compound; symmetry; case; theory; remark; substitution energy [eV]
Ag₂GeSTe₂; Cm; point defect Zn_Ag, substitution level 1/12; MACE-MPA-0 (machine-learned potential); -; -0.73
intermetallic CaAu₁₀Ag₂; P1̄; point defect Mg_Ag, substitution level 1/4; hybrid DFT (HSE06); -; -1.24
thallium tin trichloride (TlSnCl₃); R3c; point defect S_Cl, substitution level 1/18; AM05; doubtful: it includes the strain energy of another functional's geometry; 1.86
TiZrCN; R3m; point defect F_N, substitution level 1/7; DFT-PBEsol; -; -0.74
Ti3Al; P63/mmc; Re substituting for Al, 1 in 6; TM; -; 1.50
MgTl₂SnS₄ (magnesium thallium tin sulfide); I4̄2m; point defect Ga_Sn, substitution level 1/4; PET-OMat-S (machine-learned potential); -; -0.21
Pd5Sn2; C2/c; In substituting for Sn, 1 in 8; DFT-PBEsol; -; 0.19
D022 VAl3; I4/mmm; Zr substituting for Al (site 1 of 2), 1 in 27; MS-PBEl; doubtful: it includes the strain energy of another functional's geometry; 0.54
lithium niobate-type magnesium titanate; -; point defect H_O, substitution level 1/24; hybrid DFT (HSE06); -; 4.83
In3AlAs2Sb2; Cm; Ge substituting for Sb (site 1 of 4), 1 in 8; DFT-PBEsol; -; 0.66
SnPtS₄ (tin platinum sulfide); P3̄m1; point defect Se_S (site 1 of 4), substitution level 1/24; r2SCAN+D3(BJ); -; 0.30
mitrofanovite Pt₃Te₄; -; point defect Zr_Pt (next to 3 Pt and 3 Te), substitution level 1/12; PET-MAD-S 1.6 (machine-learned potential); -; -1.20
intermetallic La₂InBi₅; Cmmm; point defect Ag_In, substitution level 1/4; DFT-PBEsol; doubtful; 0.31
Ba₂Nb₂O₇ (barium niobium oxide); Cmc2₁; point defect Hf_Nb (6-fold site), substitution level 1/8; DFT (r2SCAN); doubtful: two programs disagree under PBEsol; 0.82
Ba₃SnN (barium tin nitride); Pm3̄m; point defect Ge_Sn, substitution level 1/8; hybrid DFT (HSE06); -; 0.71
Cs₄RhO₄ (cesium rhodium oxide); I4/m; point defect F_O, substitution level 1/16; optPBE-vdW; "not the ground state; doubtful: it includes the strain energy of another functional's geometry"; -2.27
Sr₂LaCoMnO₇; I4mm; point defect N_O (next to 1 Co and 1 Mn), substitution level 1/28; DFT (r2SCAN); doubtful: it includes the strain energy of another functional's geometry; 3.79
HfSnS₄ (hafnium tin sulfide); C2/m; point defect Sb_Sn, substitution level 1/6; rVV10; -; 0.53
δ′-Ti2N; I41/amd; Sr substituting for Ti, 1 in 20; hybrid DFT (HSE06); -; 4.80
intermetallic MgZn₂Al₂; I4/mmm; point defect Ni_Zn, substitution level 1/10; AM05; doubtful: it includes the strain energy of another functional's geometry; -0.71
BaCu₃O₄ (barium copper oxide); Cmmm; point defect Rb_Ba, substitution level 1/4; r2SCAN+D3(BJ)-ATM; -; 3.36
BeHg₆Te₇ (beryllium mercury telluride); R3; point defect Cd_Hg (site 1 of 2), substitution level 1/12; r2SCAN+D3(BJ)-ATM; -; -0.70
ordered Ga₀.₈₇₅Al₀.₁₂₅Sb; Amm2; point defect Si_Ga (site 3 of 4), substitution level 1/14; hybrid DFT (HSE06); doubtful: it includes the strain energy of another functional's geometry; 1.75
LaPtSn; P31m; In substituting for Sn, 1 in 9; DFT-PBEsol; -; 0.12
La2PtAl6Si4; R-3m; Sn substituting for Si (site 1 of 2), 1 in 16; MS1; doubtful: it includes the strain energy of another functional's geometry; 0.49
rock-salt ScN; Fm-3m; Se substituting for Sc, 1 in 27; MACE-MPA-0 (machine-learned potential); -; 9.12
Al₂NP; P4̄m2; point defect C_N, substitution level 1/8; DFT-PBEsol; -; 2.83
CsLiFeS₂ (cesium lithium iron sulfide); Cmme; point defect P_S, substitution level 1/12; N12; doubtful: it includes the strain energy of another functional's geometry; 1.72
Ru4Al3B2; P4/mmm; Ga substituting for Al (next to 2 Al, 4 B and 8 Ru), 1 in 12; r2SCAN+SOC; -; 1.35
beta1-Cu3Al; Fm-3m; Si substituting for Cu (next to 4 Al and 4 Cu), 1 in 24; DFT (r2SCAN); -; 0.84
intermetallic Mn₇Fe₉; Pm3̄m; point defect Cr_Fe (next to 8 Fe), substitution level 1/18; DFT (r2SCAN); doubtful: it includes the strain energy of another functional's geometry; -0.04
intermetallic BaZnSn₂; C2/c; point defect Au_Zn, substitution level 1/8; r2SCAN+D3(BJ); -; -0.51